DFT results

r2SCAN meta-GGA run on LuFeNi4 in No. 216 finished: total magnetic moment per atom = 0.76 μ_B/atom
HSE06 hybrid DFT run on CsMnFeF6 in No. 74 finished: bandgap calculated with the HSE06 hybrid functional = 1.83 eV
DFT (PBEsol) run on Na5Ni2Sn5As6 in No. 156 finished: crystallographic density D_x = 4.97 g/cm³, Fermi-level density of states = 0.27 per eV per atom
r²SCAN+rVV10 run on CsRbCr2Br6 in No. 123 finished: maximum local magnetic moment = 3.65 μ_B, saturation magnetic polarisation J_s = 0.32 T, absolute spin polarisation at the Fermi level = 100 %, energy gain of the FM state over the most stable alternative spin configuration = 72 meV per magnetic atom
HSE06 hybrid DFT run on BaSeO4 in No. 62 finished: total magnetic moment per atom = 0.00 μ_B/atom
r²SCAN+U run on Zn2Fe3CrO8 in No. 166 finished: volume = 10.7 Å³ per atom
r²SCAN+U run on Li3Ni2In3O8 in F222 finished: total magnetic moment per atom = 0.00 μ_B/atom
r²SCAN+rVV10 run on Bi4Ge3Te9 in R-3m finished: total magnetic moment per atom = 0.00 μ_B/atom
r2SCAN meta-GGA run on PbHgF4 in No. 140 finished: total magnetic moment per atom = 0.00 μ_B/atom
r²SCAN+U run on Rb4Ti3F13 in I-4m2 finished: formation enthalpy = -3.44 eV per atom
HSEsol run on Cs2Zn3TeS3 in No. 33 finished: formation enthalpy = -1.03 eV per atom
r2SCAN meta-GGA run on CoReO4Cl in No. 160 (remark: the magnetic order is undecided) finished: total magnetic moment per atom = 0.00 μ_B/atom